[PBEsol] zinc-blende GaP [F-43m]: density = 4.167 g/cm3, average nearest-neighbour interatomic distance = 2.353 Å, lattice parameter a = 5.435 Å, average of the 4 shortest interatomic distances from the P site = 2.353 Å [experiment: density = 4.14 g/cm³, a = 5.451 Å (cubic, 300 K)]
[LDA] Ga₂SrO₄ [Cc]: harmonic mean of the directional hole effective masses = 1.374 m_0
[WC] tetragonal RuTa, uniaxial strain ∥ [100]: +3.6%, transverse dimensions constant: calculated band gap E_g = 0.00 eV
[HSE06@PBE] MoTeBr [F-43m]: calculated band gap E_g = 1.21 eV